At the MS2 level, K4I3Cl in Pm-3m (remark: doubtful: it includes the strain energy of another functional's geometry) shows an energy of mixing from KCl and KI in the Fm-3m structure of 35.79 meV/atom.